DFT results

Formula & Space group & Case & Theory & Remark & Result \\
\hline
Al₃Y & #194 & interstitial Y & r2SCAN & this method missed its lab check on diffusion in compounds; a lower path may exist & basal-plane migration energy 1.66 eV; activation energy for diffusion in the basal plane (formation + migration), stoichiometric crystal at 300 °C 7.02 eV; c-axis migration barrier 1.66 eV; activation energy for diffusion along c (formation + migration), stoichiometric crystal at 300 °C 7.02 eV; diffusion barrier along [001] with the lowest metastable state along the pathway as the energy zero 0.93 eV \\
silicon (100) surface (2×1) whose dimers each carry one hydrogen atom and one OH group, with all the groups on the same side of the row & - & C atom (bonded to 3 H and N; one of 8 alike) of intact adsorbed Zr(NMe2)4, 0.85 nm⁻² coverage & HSE06 ΔSCF on r²SCAN+rVV10 geometries & not checked against measurements; at best metastable, as a reacted form is lower & ΔBE(C 1s) relative to C bound to 3 H and N in Zr(NMe2)4(g) -1.40 eV \\
[NbOF₃(OH)₂]²⁻ dianion in the aqueous phase & - & singlet octahedral complex & ωB97M-V/SMD//B3LYP-D4 with no outer waters & - & smallest Nb–F Wiberg bond index (WBI) 0.37; highest niobium–fluorine Wiberg bond order 0.52; Nb–O(oxo) WBI 1.68; Wiberg bond order of the Nb–hydroxide bond 0.71 \\
reaction Ru(tmm)(CO)3(g) + 7 N2O(g) → Ru(s) + 3 CO2(g) + 4 CO(g) + 3 H2(g) + 7 N2(g) & - & tmm: trimethylenemethane & rev-vdW-DF2 & this method missed its lab check, putting depositions too far uphill & ΔE_el for the reaction -12.23 eV; Gibbs free energy of reaction at 200 °C and 1 bar partial pressure of each gas -19.34 eV; Gibbs free energy of reaction at 300 °C and 1 bar partial pressure of each gas -20.61 eV; Gibbs free energy of reaction at 400 °C and 1 bar partial pressure of each gas -21.88 eV \\
wurtzite gallium nitride & - & Na at the Ga position, charge -1, spin 1/2, about Cs symmetry, nucleus: Ga with 4 N at 1.87 to 1.98 Å, 3.96 Å from the atom with the most spin, mean of 2 alike & r²SCAN on HSE06 geometries & - & e²qQ/h for ⁶⁹Ga -19.5 MHz; local spin population from Voronoi analysis -0.001 electrons \\
neutral complex [TiOCl₂(H₂O)₃] in water & - & singlet octahedral complex & B3LYP-D4/C-PCM with 12 explicit outer waters & - & average Ti–Cl bond length 2.415 Å; mean Ti=O distance 1.637 Å; d_avg(Ti–OH₂) 2.233 Å; number of solute–H···OH₂ hydrogen bonds to the outer waters 6; total number of HBs accepted from the outer solvating waters 5 \\
4H-silicon carbide & - & Au at the C position, 4H polytype, C(h) site, q = +3, no phonon-carrier scattering, defect concentration 1×10²⁰ cm⁻³ & HSE06 (partly with r²SCAN force constants) + T-matrix and Boltzmann transport & the same calculation in r2SCAN missed its lab check on dopants that give free carriers; the defect's scattering is probably a little low; from a small supercell, whose images affect the defect strongly & 300 K lattice thermal conductivity k_⊥c 137 W m-1 K-1; phonon thermal conductivity parallel to the c-axis at T = 300 K 126 W m-1 K-1 \\
tetragonal (P42/nmc) ZrO2 with Y on 3.12% of the cation sites, Sc on 3.12% of the cation sites and compensating vacancies on 1.56% of the O sites & - & stress-free, one quasi-random Zr30YScO63 cell & HSE06 on r²SCAN+rVV10 geometries & not checked against measurements & offset of the highest occupied level from that of the polar Pca2_1 phase, aligned at the anions -0.13 eV; E_CBM − E_CBM(polar Pca21 phase), aligned at the anions 0.55 eV \\
isolated neutral Zn–Nb atom pair & - & pair energy minus the sum of the isolated-atom energies, lowest state found & scalar-relativistic PBE0 & not checked against measurements & interaction potential at an internuclear distance of 0.7 Å 575.0 eV; interaction potential at an internuclear distance of 0.8 Å 334.9 eV; interaction potential at an internuclear distance of 0.9 Å 205.6 eV; interaction potential at an internuclear distance of 1 Å 130.6 eV; interaction potential at an internuclear distance of 1.1 Å 84.35 eV; interaction potential at an internuclear distance of 1.2 Å 55.04 eV \\
isolated neutral Kr–Sr atom pair & - & b = 0 trajectory on the lowest electronic state found, as a function of relative translational energy & scalar-relativistic ωB97M-V & not checked against measurements & r_min at 1 eV 2.640 Å; r_min at 3 eV 2.272 Å; r_min at 10 eV 1.898 Å; r_min at 30 eV 1.558 Å; r_min at 100 eV 1.192 Å; r_min at 300 eV 0.891 Å \\
step Co(CH₂CHCH₂)* + H* ⟶ CH₃CHCH₂* + Co* on the Co(0001) slab & - & - & optB88-vdW//rev-vdW-DF2 & the same calculation in rev-vdW-DF2 missed its lab check & activation energy relative to the separately adsorbed reactants 1.11 eV \\
CuAl & #12 & Ni at the Al position, the 4i Al position whose shortest interatomic distance is 2.43 Å, to Cu, lattice parameter β = 125° & RPBE & not checked against measurements & ΔE_f relative to the most stable Ni site (Cu-rich limit set by E_f = 0 for a native defect) 1.07 eV; ΔE_f relative to the most stable Ni site (Al-rich limit set by E_f = 0 for a native defect) 1.87 eV; formation energy relative to the most stable Ni site, at the midpoint of the chemical potential range 1.47 eV \\